CdHgSeTe (#6), uniaxial [001] strain of -0.8% | DFT (r2SCAN) | lowest zone-center optical phonon frequency (negative if imaginary) 16.71 1/cm
Cd2Be3S3Se2 (#44) | DFT (r2SCAN) | lowest zone-center optical phonon frequency (negative if imaginary) 42.24 1/cm